Task: estimate the DFT-PBEsol result for indium-site cadmium (CdIn) in Pd9In2Sb (P4/mmm, #123) (sublattice concentration 1/8).
Answer: average DOS within approximately ±0.4 eV of the Fermi level 0.626 states/eV per atom

Task: estimate the MN15-L result for YScAl2 (P4/mmm).
Answer: average DOS within approximately ±0.4 eV of the Fermi level 0.371 states/eV per atom

Task: estimate the MACE-MPA-0 (machine-learned potential) result for Y2Ag2Te3Se (P-3m1, #164).
Answer: elastic tensor component C44 14.25 GPa, maximum zone-centre phonon frequency ω_max of the modelled cell 165.9 cm⁻¹, E_mix (ref. YAgSe2 and YAgTe2, both P-3m1) 6.508 meV atom⁻¹, Poisson's ratio ν_H in the Hill approximation 0.337, polycrystalline longitudinal sound velocity 3.379 km s⁻¹ and transverse sound velocity v_t of the polycrystalline aggregate 1.674 km s⁻¹

Task: estimate the PET-OMAD-S (machine-learned potential) result for Hf6CN2 (P-31m, #162).
Answer: lowest zone-centre optic mode frequency (negative when imaginary) 111.0 cm⁻¹

Task: estimate the HSEsol result for the (001) surface of RbZnI3 (C2/m) (5.8 Å film).
Answer: calculated energy band gap 4.7 eV

Q: What does DFT-HSE06 give for the (110) surface of V4WIr5 (P4/mmm) (3.9 Å film) (remark: doubtful)?
A: The average DOS within approximately ±0.2 eV of the Fermi level is 0.774 states/eV per atom.

Q: What does DFT-r2SCAN give for IrPb (Cmcm, #63)?
A: The enthalpy of formation is 0.2 eV/atom.

Q: What does DFT-r2SCAN give for a SrPd2In(10-10) slab (P6_3/mmc, #194) (d_slab = 11.9 Å)?
A: The E_vac − E_F is 3.4 eV.

Q: What does DFT-PBEsol give for a Ca3InN3(0001) slab (P6_3/m, #176) (d_slab = 7.5 Å)?
A: The ionization potential is 4.0 eV.

Q: What does DFT-PBEsol give for a neutral carbon interstitial defect (C_i) in Au3In (Pm-3m, #221) (32-site supercell)?
A: The average DOS within approximately ±0.4 eV of the Fermi level is 0.341 states/eV per atom.

Task: estimate the SCAN0 result for Sr2PdTeO6 (C2/m, #12).
Answer: calculated largest gap near E_F 4.465 eV and calculated electronic gap between occupied and empty levels 4.465 eV

Task: estimate the DFT-r2SCAN result for Sr2IrZn (R3m).
Answer: volume per atom 33 Å³ per atom